DFT results

orthorhombic (Pca2_1) Hf0.5Zr0.5O2(001) ferroelectric capacitor with Ta-terminated TaN(111) electrodes at zero bias, 8 cation planes thick, ordered alloy, rock-salt TaN strained to fit the film, abrupt single-domain model, polarization counted from cubic fluorite, with 1/2 N added for each outermost cation at its top interface, polarized toward the top interface, at the interface that the polarization points toward by r²SCAN+rVV10 (remark: not checked against measurements; an electrode reconstructed; the film became distorted at an interface; the film reconstructed here) → interfacial N–Ta contact density (N in the film, Ta in the electrode) 11.4 per nm², shortest N(film)–Ta(electrode) distance 2.09 Å, mean contact distance between the film's nitrogen and the electrode's tantalum atoms 2.21 Å, interfacial O–Ta contact density (O in the film, Ta in the electrode) 22.7 per nm², shortest O(film)–Ta(electrode) distance 2.11 Å, mean contact distance between the film's oxygen and the electrode's tantalum atoms 2.17 Å
short-circuited TaN(111)/wz-Al0.86B0.14N(0001)/TaN(111) heterostructure with each electrode terminated by its N plane, 8 cation planes thick, ordered alloy with zigzag chains of the rarer cation, rock-salt TaN strained to fit the film, single domain, at the interface that the polarization points away from by r²SCAN+rVV10 (remark: not checked against measurements; an electrode reconstructed; an interface reacted) → interfacial N–Ta contact density (N in the film, Ta in the electrode) 10.8 per nm², shortest N(film)–Ta(electrode) distance 1.97 Å, mean contact distance between the film's nitrogen and the electrode's tantalum atoms 2.22 Å, interfacial B–Ta contact density (B in the film, Ta in the electrode) 1.8 per nm², shortest B(film)–Ta(electrode) distance 2.56 Å, mean contact distance between the film's boron and the electrode's tantalum atoms 2.56 Å